DFT results

When MoOBr3/Mo(111) is calculated with detailed balance with unit sticking on optB88-vdW//rev-vdW-DF2 (remark: the same calculation in rev-vdW-DF2 missed its lab check on binding energies; some starts fell apart, so it may be short-lived), the log10 of the rate constant for desorption in s⁻¹ at 200 °C is -40.2, the log10 of the rate constant for desorption in s⁻¹ at 300 °C is -30.0 and the log10 of the rate constant for desorption in s⁻¹ at 400 °C is -22.8.

We ran detailed balance with unit sticking on optB88-vdW//rev-vdW-DF2 on the C(CHCH2)CHCHCHCHCH ring adsorbed on Ru(10-11) (remark: the same calculation in rev-vdW-DF2 missed its lab check on binding energies) and found that its log10 of the rate constant for desorption in s⁻¹ at 200 °C is -20.5, its log10 of the rate constant for desorption in s⁻¹ at 300 °C is -13.4 and its log10 of the rate constant for desorption in s⁻¹ at 400 °C is -8.5.